Calculated properties

formula  space group  system  theory  remark  result
NiPtRhW  I-4m2, no. 119  -  r²SCAN-L  doubtful: it includes the strain energy of another functional's geometry  formation energy from the elements -0.22 eV/atom
CdCu2O3  P2/m  -  OFR2  -  atomic volume 11.6 Å³/atom
HfFeGe  I4/mmm  (001) surface, 19.7 Å film  BEEF-vdW  doubtful: it includes the strain energy of another functional's geometry  γ_surf 1.77 J/m²
Ir2Ni3  R-3m  (10-11) surface, 9.1 Å film  PET-OMat-S (machine-learned potential)  -  γ_surf 2.37 J/m²
PdSb4Si2Ti8  C2, no. 5  neutral Pd antisite on the Si site (PdSi), 30-atom simulation cell  HSE12s  -  density of electronic states g(E) within roughly 0.4 eV on either side of the Fermi level 0.631 states/eV per atom
AuFe2Pt  P4/mmm, no. 123  -  SevenNet-l3i5 (machine-learned potential)  -  C44 91.14 GPa; Poisson's ratio (Hill) 0.375; polycrystalline longitudinal elastic wave velocity v_l 5.072 km/s; S-wave velocity of the polycrystalline material 2.271 km/s; Debye temperature from elastic constants 308.6 K
In4LaPd2Y(0 1 0) surface  Amm2, no. 38  slab thickness = 4.6 Å  r²SCAN+D3(BJ)-ATM  doubtful: it includes the strain energy of another functional's geometry  γ_surf 1.19 J/m²
VGaO3  Cmcm  -  optB88-vdW  not the ground state  magnetization M 0.40 μB/atom